First-principles data

compound  symmetry  case  method  cell volume per atom [A^3/atom]
InAl<sub>3</sub>P<sub>3</sub>Sb  No. 160  -  SOGGA  23
InSn<sub>2</sub>  No. 69  -  vdW-DF-cx  26
Mg<sub>2</sub>La<sub>3</sub>In  No. 123  -  r2SCAN+rVV10  31
Sc6AlGaSi4  C2/m  -0.8% biaxial strain in the (001) plane  PET-OMAD-S (machine-learned potential)  18